{"formula": "PtNi3", "sg": "R-3m, rhombohedral", "case": "(10-10) surface, thickness t = 6.8 Å", "xc": "HISS", "work function φ [eV]": 4.7}
{"formula": "inverse spinel CuGa2O4", "sg": "Imma", "case": "Si substituting for Ga (4-fold site), 1 in 8", "xc": "vdW-DF2", "net spin magnetization integrated over the cell [μB]": 3.042, "maximum local spin moment [μB]": 0.527}